Calculated properties

Calculations on monoclinic Bi2Sb2S2Te3Se (Cm) with LDA (remark: doubtful: it includes the strain energy of another functional's geometry) yield a formation energy referenced to the Cm phases of BiSbSTe2 and BiSbSSe2 of 15.78 meV per atom.